Within r²SCAN on r²SCAN+rVV10 geometries, a surface Zn atom (bonded to 3 O, and to C of the adsorbate; 1.0 Å below the adsorbate-free surface's top heavy atom) beside intact adsorbed AlEt3 on bare non-crystalline InGaZnO$_4$ (coverage 0.86 per nm²) (remark: one small patch, and a learned potential made the glass; at best metastable, as a reacted form is lower) is found to have an initial-state Bader charge of Zn (no core hole) of 1.18 e and a q$_{Bader}$(Zn) with the core hole (hole charge included) of 1.75 e.